First-principles data

Within PBE0-1/3, C3H6O in P21/c, No. 14 is found to have a calculated band gap of 7.0 eV.